Calculated properties

Calculations on Ir1 Sn1 Zr1 in P-62c, #190 (NSP calculation) with r²SCAN yield a density of 11.59 g/cm³, a cohesive energy of 6.19 eV/atom and a states at Fermi level of 0.422 per eV per atom.

Calculations on Hg1 Ni1 O2 in R-3m, #166 with r²SCAN yield a density of 9.51 g/cm³, an energy above competing phases of 12 meV/atom and a cohesive energy of 3.48 eV/atom.

Calculations on Ag1 As1 Ga2 Te2 in I-4m2, #119 with r²SCAN+rVV10 yield a density of 5.83 g/cm³, an energy above competing phases of 38 meV/atom and a cohesive energy of 3.19 eV/atom.

Calculations on B4 Ta3 Zr1 in Pmm2, #25 with r²SCAN yield a density of 11.96 g/cm³, an energy above competing phases of 25 meV/atom, a cohesive energy of 7.63 eV/atom and a states at Fermi level of 0.22 per eV per atom.

With r²SCAN, we obtain for Ca2 O1 Sc2 Sn2 in I4/mmm, #139 a density of 4.35 g/cm³, an energy above competing phases of -46 meV/atom, a cohesive energy of 4.64 eV/atom and a states at Fermi level of 0.10 per eV per atom.

Calculations on orthorhombic bismuth manganese trioxide with r²SCAN+U yield a density of 8.55 g/cm³ and an energy above competing phases of 32 meV/atom. When BiMnO3 (perovskite) is measured, the density is 8.43 g/cm³ (from unit-cell volume).

Calculations on ordered LaTe0.75S0.25 in Pm-3m, #221 with r²SCAN+rVV10 yield a density of 6.32 g/cm³, an energy above competing phases of 93 meV/atom, a cohesive energy of 5.34 eV/atom and a states at Fermi level of 0.68 per eV per atom.

With r²SCAN, we obtain for LaCoSiN in P4/nmm a density of 5.59 g/cm³, an energy above competing phases of 561 meV/atom, a cohesive energy of 5.08 eV/atom and a states at Fermi level of 0.48 per eV per atom.